compound	symmetry	case	functional	remark	quadrupole interaction constant eQV_zz/h for zirconium-91 [MHz]	∫(ρ↑ − ρ↓) dV over the atom's Voronoi cell [electrons]
monoclinic zirconium dioxide	#14	$\mathrm{O_{i}}$–$\mathrm{H_{i}}$ complex, charge 0, spin 1/2, about C1 symmetry, nucleus: Zr with 8 O at 2.06 to 2.31 Å, 2.2 Å from the atom with the most spin	r2SCAN on HSE06 geometries	this charge is never the stable one	19.4	-0.008